{"formula": "Cu2AgO4", "sg": "C2/m", "xc": "r2SCANh", "ρ [g/cm^3]": 6.14, "energy relative to competing phases [meV atom⁻¹]": 158}